{"formula": "non-crystalline SiO2 with 4.1 surface OH groups per square nanometer", "case": "reaction [CH2O3S]H* + RuO4 → [CH2O3S]ORuO2(OH)* at a full inhibitor layer of methanesulfonic acid (bound by MeSO3H + OH* → CH3SO3* + H2O; 3.4 per nm²), less one molecule per cell,, at a gas pressure of 10 Pa, in a 1.45 nm² simulation cell", "xc": "transition-state theory on r2SCAN+rVV10", "remark": "not checked against measurements; an unconfirmed saddle; one patch of a glass that a learned potential made; the slab has a lower form; with estimated vibrations", "log10 of the net rate per site in s⁻¹, ignoring competing reactions (150 °C)": -9.9, "log10 of the net rate per site in s⁻¹, ignoring competing reactions (250 °C)": -8.0, "log10 of the net rate per site in s⁻¹, ignoring competing reactions (350 °C)": -6.8}
{"formula": "β-Si3N4(0001) surface with OH and NH densities of 6.0 and 6.0 nm⁻², respectively", "case": "reaction N-H* + Hf(NO3)4 → N-Hf(NO3)3* + HNO3, at a gas pressure of 10 Pa, in a 1.50 nm² simulation cell", "xc": "transition-state theory on rev-vdW-DF2//r2SCAN+rVV10", "remark": "this method missed its lab check on sticking probabilities; includes a surface proton's move; other bonds change too; the slab has a lower form; with estimated vibrations", "log10 of the net rate per site in s⁻¹, ignoring competing reactions (150 °C)": -12.2, "log10 of the net rate per site in s⁻¹, ignoring competing reactions (250 °C)": -9.6, "log10 of the net rate per site in s⁻¹, ignoring competing reactions (350 °C)": -8.5, "log10 of the net rate per site in s⁻¹, ignoring competing reactions (450 °C)": -7.8}